{"formula": "monoclinic hafnium(IV) oxide", "sg": "P2_1/c", "case": "Te on the O site, on O bonded to 4 Hf at 2.20 Å on average, magnetization 0 μB per cell at charge +6 and 1 μB per cell at charge +5", "xc": "DD-r2SCAN", "remark": "it has rearranged away from the named sites; one charge is never the lowest (negative U); an unsure charge correction; one vibration describes it poorly; the host also self-traps holes; such barriers missed their lab check, and real ones can be far lower", "classical hole-capture energy barrier from the crossing of the configuration-coordinate curves, initial charge +5 [eV]": 0.03, "Marcus barrier for hole capture in charge state +5 [eV]": 0.04}
{"formula": "indium gallium zinc oxide", "sg": "P2/m", "case": "complex of Sn on the Ga site and an O monovacancy, cation-ordered structure, O site coordinated by 1 Ga + 3 In, average distance 2.15 Å, total magnetic moment 0 μB for q = +3 and 1 μB for q = +2, metastable configuration for q = +2", "xc": "HSE06", "remark": "one charge is never the lowest (negative U); the pair isn't bound at some charges; one vibration describes it poorly; such barriers missed their lab check, and real ones can be far lower", "classical hole-capture energy barrier from the crossing of the configuration-coordinate curves, initial charge +2 [eV]": 0.00}
{"formula": "β-gallium sesquioxide", "case": "Hg on the Ga site, on Ga bonded to 6 O at 2.00 Å on average, magnetization 2 μB per cell at charge +1 and 1 μB per cell at charge 0", "xc": "HSE06", "remark": "from an extrapolated curve; such barriers missed their lab check, and real ones can be far lower", "classical barrier to electron trapping by the defect in charge state +1, from configuration-coordinate curves [eV]": 1.81}
{"formula": "diamond cubic elemental silicon", "sg": "Fd-3m", "case": "complex of substitutional Au and substitutional C, total magnetic moment 1 μB for q = 0 and 2 μB for q = -1", "xc": "HISS", "remark": "the spin is unsure; such barriers missed their lab check, and real ones can be far lower", "classical barrier to electron trapping by the defect in charge state 0, from configuration-coordinate curves [eV]": 0.55, "activation barrier for capture of an electron at charge 0, Marcus model [eV]": 0.58, "Marcus barrier for hole capture in charge state -1 [eV]": 0.66}